Simulation summary

Calculations on an O atom (neighbours Ga at 1.78 Å (which has 3 O), Ga at 1.79 Å (4 O), Zn at 2.25 Å (5 O); 2.64 Å from the defect) at an O vacancy (charge +1; the missing O was bonded to 1 Ga and 3 Zn; nearest metals Ga at 1.8 Å, Zn at 1.9 Å, Zn at 2.1 Å, Zn at 2.6 Å and Zn at 3.3 Å) in a-InGaZnO (In:Ga:Zn = 1:3:6) with LAK on r2SCAN geometries (remark: not checked against measurements; a learned potential made the glass; this form is never the stable one in HSE06) yield an isotropic component of the ¹⁷O hyperfine tensor of -49.6 MHz, a ¹⁷O hyperfine principal value (smallest in magnitude) of -38.2 MHz, a ¹⁷O hyperfine coupling Ayy (intermediate-magnitude principal value) of -38.7 MHz and a principal value of A(¹⁷O) with the largest magnitude of -72.0 MHz.

Calculations on an O atom (neighbours Ga at 1.87 Å (which has 3 O), Ga at 1.95 Å (5 O), Zn at 2.10 Å (4 O), Ga at 2.20 Å (5 O); 2.94 Å from the defect) at an O vacancy (charge +1; the missing O was bonded to 2 Ga and 2 Zn; nearest metals Ga at 1.8 Å, Ga at 2.0 Å, Zn at 2.5 Å, Zn at 2.5 Å and Zn at 2.8 Å) in a-GaZnO (Ga:Zn = 2:1) with r2SCAN (remark: not checked against measurements; a learned potential made the glass; this form is never the stable one in HSE06) yield an isotropic component of the ¹⁷O hyperfine tensor of -55.4 MHz, a ¹⁷O hyperfine principal value (smallest in magnitude) of -45.2 MHz, a ¹⁷O hyperfine coupling Ayy (intermediate-magnitude principal value) of -45.4 MHz and a principal value of A(¹⁷O) with the largest magnitude of -75.7 MHz.

Calculations on an O atom (neighbours Ga at 1.91 Å (which has 5 O), Ga at 1.93 Å (4 O), Ga at 1.94 Å (3 O); 2.9 Å from the defect) at an O vacancy holding one H (charge 0; as H on metal; the missing O was bonded to 3 Ga; nearest metals Ga at 1.7 Å, Ga at 2.0 Å, Ga at 2.2 Å, Ga at 3.0 Å and Ga at 3.4 Å) in am-Ga2O3 with r2SCAN (remark: not checked against measurements; a learned potential made the glass; this form is never the stable one in HSE06) yield an isotropic component of the ¹⁷O hyperfine tensor of -103 MHz, a ¹⁷O hyperfine principal value (smallest in magnitude) of -94.0 MHz, a ¹⁷O hyperfine coupling Ayy (intermediate-magnitude principal value) of -94.0 MHz and a principal value of A(¹⁷O) with the largest magnitude of -120 MHz.

Calculations on an O atom (neighbours Ga at 1.86 Å (which has 4 O), Ga at 1.88 Å (4 O), Zn at 2.12 Å (5 O); H at 2.27 Å; 2.27 Å from the defect) at interstitial H (charge 0; as H on metal; nearest metals Zn at 1.8 Å, Zn at 1.9 Å, Ga at 2.5 Å, Ga at 3.2 Å and Zn at 3.5 Å) in a-GaZnO (Ga:Zn = 1:1) with HSE06 on r2SCAN geometries (remark: a learned potential made the glass; the structure isn't a minimum in HSE06; this form is never the stable one in HSE06) yield an isotropic component of the ¹⁷O hyperfine tensor of -24.9 MHz, a ¹⁷O hyperfine principal value (smallest in magnitude) of -8.9 MHz, a ¹⁷O hyperfine coupling Ayy (intermediate-magnitude principal value) of -9.3 MHz and a principal value of A(¹⁷O) with the largest magnitude of -56.4 MHz.

Calculations on an O atom (neighbours Zn at 1.82 Å (which has 3 O), Zn at 1.96 Å (4 O), Zn at 1.99 Å (5 O); 2.85 Å from the defect) with the most spin in its sphere at an O vacancy (charge +1; the missing O was bonded to 1 In and 4 Zn; nearest metals Zn at 2.0 Å, Zn at 2.0 Å, Zn at 2.0 Å, In at 2.5 Å and Zn at 2.7 Å) in a-InZnO (In:Zn = 1:5) with LAK on r2SCAN geometries (remark: not checked against measurements; a learned potential made the glass; it may ionize in a larger cell; this form is never the stable one in HSE06) yield an isotropic component of the ¹⁷O hyperfine tensor of -48.1 MHz, a ¹⁷O hyperfine principal value (smallest in magnitude) of -32.3 MHz, a ¹⁷O hyperfine coupling Ayy (intermediate-magnitude principal value) of -32.5 MHz and a principal value of A(¹⁷O) with the largest magnitude of -79.7 MHz.

Calculations on an O atom (neighbours In at 2.15 Å (which has 5 O), In at 2.18 Å (5 O), Zn at 2.21 Å (5 O), In at 2.32 Å (5 O), In at 2.58 Å (6 O); 2.78 Å from the defect) at an O vacancy (charge +1; the missing O was bonded to 2 In and 2 Zn; nearest metals Zn at 1.7 Å, In at 2.1 Å, In at 2.2 Å, Zn at 2.9 Å and Zn at 3.4 Å) in a-InGaZnO (In:Ga:Zn = 5:1:3) with LAK on r2SCAN geometries (remark: not checked against measurements; a learned potential made the glass; the structure isn't a minimum in HSE06; it may ionize in a larger cell; this form is never the stable one in HSE06) yield an isotropic component of the ¹⁷O hyperfine tensor of -47.7 MHz, a ¹⁷O hyperfine principal value (smallest in magnitude) of -38.2 MHz, a ¹⁷O hyperfine coupling Ayy (intermediate-magnitude principal value) of -38.5 MHz and a principal value of A(¹⁷O) with the largest magnitude of -66.5 MHz.

Calculations on an O atom (neighbours In at 2.04 Å (which has 3 O), In at 2.10 Å (5 O), In at 2.27 Å (5 O); 3.08 Å from the defect) at an O vacancy (charge +1; the missing O was bonded to 4 In; nearest metals In at 1.9 Å, In at 2.2 Å, In at 2.2 Å, In at 2.7 Å and In at 4.0 Å) in am-In2O3 with r2SCAN (remark: not checked against measurements; a learned potential made the glass; it may ionize in a larger cell; this form is never the stable one in HSE06) yield an isotropic component of the ¹⁷O hyperfine tensor of -37.5 MHz, a ¹⁷O hyperfine principal value (smallest in magnitude) of -27.4 MHz, a ¹⁷O hyperfine coupling Ayy (intermediate-magnitude principal value) of -27.9 MHz and a principal value of A(¹⁷O) with the largest magnitude of -57.3 MHz.

With r2SCAN, we obtain for an O atom (neighbours Ga at 1.81 Å (which has 3 O), Ga at 1.88 Å (4 O), Ga at 1.97 Å (5 O); 1.94 Å from the defect) at an O vacancy (charge +1; the missing O was bonded to 3 Ga; nearest metals Ga at 1.7 Å, Ga at 1.7 Å, Ga at 1.9 Å, Ga at 3.2 Å and Zn at 3.3 Å) in a-GaZnO (Ga:Zn = 5:1) (remark: not checked against measurements; a learned potential made the glass; this form is never the stable one in HSE06) an isotropic component of the ¹⁷O hyperfine tensor of -43.6 MHz, a ¹⁷O hyperfine principal value (smallest in magnitude) of -27.1 MHz, a ¹⁷O hyperfine coupling Ayy (intermediate-magnitude principal value) of -27.5 MHz and a principal value of A(¹⁷O) with the largest magnitude of -76.1 MHz.